Computed values

Calculations on the reaction Al-O + HCl → Al-Cl + H-O of one molecule with one Al-O bond in glassy Al3O3N (at one 1.72 Å bond picked as typical, with the attacked Al bonded to 3 O and 1 N, and the leaving O to 3 Al at angles of 109° and 144° to the bond, before the molecule comes) with r2SCAN+rVV10 (remark: a learned potential made the glass) yield a Bader effective charge of the Al being attacked of 2.46 e and a Bader effective charge of the departing O atom of -1.67 e. With r2SCAN+rVV10, we obtain for the reaction Al-O + H2 → Al-H + H-O of one molecule with one Al-O bond in amorphous HfAl2O5 (at one 1.82 Å bond picked as typical, with the attacked Al bonded to 5 O, and the leaving O to 3 Al at angles of 98° and 132° to the bond, before the molecule comes) (remark: a learned potential made the glass) a Bader effective charge of the Al being attacked of 2.52 e and a Bader effective charge of the departing O atom of -1.66 e.